crystal & space group & functional & remark & heat of formation [eV atom⁻¹] \\
\hline
CrMnCu6 & P4/mmm & DFT-LDA & not the ground state; doubtful: it includes the strain energy of another functional's geometry & 0.32 \\
Ag2In3Bi & Fmm2, orthorhombic & BEEF-vdW & - & 0.01 \\